DFT results

We ran r2SCAN on Sc on Hf's site next to a vacancy of O in monoclinic HfO2 (P21/c) (in its lowest form at each charge) (remark: the supercell may bias an open shell's anisotropy; not checked against measurements) and found that its minimum principal component of the elastic dipole tensor for q = 0 (positive = expansive) is -3.9 eV, its second-largest principal component of the elastic dipole tensor for charge state 0 (positive if the defect expands the lattice) is -1.6 eV and its maximum eigenvalue of the elastic dipole tensor P$_{ij}$ for q = 0 (positive = expansive) is -0.2 eV.
When an O atom (bonded to 1 In, 2 Ga and 1 Zn; to 1 In, 1 Ga and 2 Zn without the defect; 3.83 Å from the defect) at interstitial H (charge -1; as a hydroxyl; nearest metals Zn at 2.3 Å, Zn at 2.3 Å, Zn at 2.6 Å, Zn at 2.7 Å and In at 2.8 Å) in amorphous indium gallium zinc oxide with an atomic ratio of In:Ga:Zn = 1:3:6 is calculated with r2SCAN (remark: not checked against measurements; a learned potential made the glass; metals trap two of the electrons, and in HSE06 such forms are almost never as stable as charge +1; without the cell's charged background, about 0.2 eV higher per unit of positive charge; with the core hole its sign may differ), the initial-state O 1s core-level shift (CLS) from the mean O binding energy in the defect-free film is -0.58 eV and the initial-state oxygen 1s core-electron binding energy minus that of the same atom without the defect is -0.48 eV.
When a Si atom (bonded to 4 O at 1.59 to 1.75 Å; 2.3 Å from the defect's centre; 1.8 Å into the amorphous SiO2 from the interface) at interstitial H (charge +1; 1.4 Å into the amorphous SiO2 from the interface) in a stack of SiO$_{2}$ on (111)-oriented Si is calculated with HSE06 ΔSCF (remark: atoms' shifts narrowly missed their lab check; one small model of the interface; the frozen core made Si's shifts 12% too large in test molecules; includes this model's interface dipole), the Si 2p core-level binding-energy shift ΔE$_{B}$ from the average peak position inside the pristine silicon is 4.77 eV.
We ran HSE06 on an interstitial W atom in hafnium zirconate (P-1) (ordered alloy, chemical potentials referenced to the elemental phases) (remark: a lower state may be missing; a hybrid suits this metal reservoir poorly; not checked against measurements) and found that its formation energy at the VBM for charge state -2 is 17.05 eV.
We ran rev-vdW-DF2 on the reaction Rh(acac)(cod)* → Rh(cyclo[CH2CH2CHCHCH2CHCHCH])(acac)* + H* on Rh(211) precovered with 1.1 acac per nm² (1.78 nm² cell, acac: acetylacetonate, cod: 1,5-cyclooctadiene) (remark: this method missed its lab check on clean surfaces' barriers; the clean surface was searched harder than the layer) and found that its TS energy shift, covered minus clean surface, gas-referenced is 0.12 eV.
We ran RPBE on r2SCAN+rVV10 geometries on one Sn atom on substrate-free monolayer 1H-WSe$_{2}$ with a W-centred vacancy including three of its first-shell Se atoms (cut from the top face) (remark: the same calculation in r2SCAN+rVV10 missed its lab check) and found that its energy relative to an adatom on the pristine sheet at its deepest site is -1.96 eV.
When the reaction SiHCl3(g) → SiCl3* + H* (dissociative adsorption) at the two atoms of one dimer (bare Ge and bare Ge) on otherwise Cl-passivated Ge(001)-2×1 surface (cell cross-section 2.56 nm² parallel to the surface) is calculated with r2SCAN+rVV10, the length of the newly formed Si-Ge bond in the product is 2.38 Å and the length of the newly formed H-Ge bond in the product is 1.53 Å.
We ran HSE06 on a C dangling bond (backed by three C) near the SiO$_{2}$/diamond(111) interface (0.9 Å into the diamond from interface 2) (remark: one site in one model; shallow levels aren't counted) and found that its stable charge with the Fermi level at the VBM of diamond is 1 e and its stable charge with the Fermi level at the CBM of diamond is -1 e.
We ran RPBE on r2SCAN geometries on Ca replacing Ta in tantalum(III) nitride (P-62m) (energetically preferred site among the inequivalent ones) (remark: not checked against measurements; may not be converged with the cell's size) and found that its defect formation energy of dissolved Ca, chemical potentials fixed by bulk Ca and bulk Ta is 0.56 eV.
When InGaZnO₄ (R3m) with [Pb_In] = 7.7×10²⁰ cm⁻³ (6.25% of all In sites) (layer-ordered structure (Ga and Zn on separate layers), neutral dopants in a periodic supercell, pristine r2SCAN lattice constants, 3m site symmetry) is calculated with r2SCAN (remark: not checked against measurements), the ⟨d$_{NN}$⟩ around Pb is 2.312 Å, the shortest nearest-neighbour bond length at the lead atom is 2.307 Å, the longest Pb nearest-neighbor bond length is 2.318 Å, the off-site displacement of the lead atom is 0.08 Å, the supercell magnetic moment per dopant atom is 0.93 Bohr magnetons and the average first-nearest-neighbor (1NN) distance at the host site prior to substitution is 2.188 Å.
We ran r2SCAN+rVV10 on Ta_4/β-Si$_{3}$N$_{4}$(10-10) with surface NH$_{2}$ and NH densities of 4.5 and 4.5 nm⁻², respectively (unreacted with the surface) (remark: this method missed its lab check; may include a change of the surface itself; rests on an intact structure that is metastable against reacting with the surface; the flat form isn't level) and found that its E(heaped or upright) − E(flat-lying) is -1.23 eV.
We ran r2SCAN ΔSCF on r2SCAN+rVV10 geometries on a surface Ti atom (bonded to 5 O, and to N of the adsorbate; 1.2 Å below the adsorbate-free surface's top heavy atom; one of 2 alike) beside the adsorbed product of the step N2H4 → NHNH2* + H* (N2H4 dissociates at a bond to H) on bare rutile TiO2(110) (coverage 0.87 per nm²) (remark: its calibration, in a metal, may not carry over; the product may have lower forms; less sure for a transition metal in a compound) and found that its Ti 2p3/2 BE (vs. E$_{vac}$ of the adsorbate-free surface, one-point calibration to experiment) is 463.61 eV.
When solid Pt(C10H5F7NO)2 (C10H5F7NO has SMILES [O-]C(=Cc1ccccn1)C(F)(F)C(F)(F)C(F)(F)F) (molecular solid, P21/c, 2 f.u. per primitive cell, assumed isostructural with the palladium analogue) is calculated with r2SCAN-D4//rev-vdW-DF2 (remark: the same calculation in rev-vdW-DF2 missed its lab check on differences between like compounds; melting and decomposition are ignored; this method overstates metal-organics' vapor pressures, on average over tenfold; a very soft mode may overstate the entropy and pressure), the log10 VP (Pa, 25 °C) is -8.3, the log10 VP (Pa, 175 °C) is 0.6, the log10 VP (Pa, 225 °C) is 2.4, the log10 VP (Pa, 275 °C) is 3.8 and the T$_{subl}$ at p$_{sat}$ = 1 Torr is 490 K.
We ran r2SCAN on r2SCAN+rVV10 geometries on a Si atom (in H3NSi3; bonded to H and N, and to 2 Ta of the surface) of reacted trisilylamine (split into H3NSi3 (on Ta) and 6 × H (on Ta)) on bare Ta(110) (coverage 0.81 per nm²) (remark: other products may be lower) and found that its net Bader charge of the silicon atom in the ground state is 0.90 e, its final-state partial charge on Si from Bader analysis, including the charge of the core hole is 0.36 e and its adsorbate's uptake of Bader electrons in response to core ionisation (overstates the charge transfer) is 1.11.
When an O atom (bonded to 4 In; 2.96 Å from the defect) at interstitial H (charge +1; as a hydroxyl; nearest metals Zn at 2.5 Å, In at 2.6 Å, In at 2.6 Å, In at 2.7 Å and In at 3.1 Å) in amorphous In-Zn oxide (In:Zn = 1:1) is calculated with LAK on r2SCAN geometries (remark: such values missed their lab check; a learned potential made the glass; includes a lasting rearrangement of the glass), the ¹⁷O QCC (C_Q) is 1.61 MHz.
We ran r2SCAN on HSE06 geometries on a pair made of the O vacancy and Na replacing Mg in rocksalt magnesium monoxide (charge 0, spin 1/2, about C4v symmetry, nucleus: Na with 5 O at 2.21 to 2.22 Å, part of the defect, 4.27 Å from the atom with the most spin) (remark: the isotropic part lacks core polarization) and found that its ²³Na isotropic hyperfine coupling constant is 37.0 MHz and its b(²³Na) [A∥ = a + 2b] is 7.06 MHz.